DFT results

Within BEEF-vdW, GaSb (gallium antimonide) in No. 166 (-2% uniaxial strain along [0001]) is found to have a DOS near E_F (about ±0.2 eV) of 0.058 states/eV per atom, a strain energy per atom of 3.308 meV per atom and an applied uniaxial stress (σ > 0 for tension) of -1.638 GPa.